Computed values

According to r²SCAN, PtAu2Ga6 in Immm has a permittivity at 633 nm (ε1) of -11 and a permittivity at 633 nm (ε2) of 12.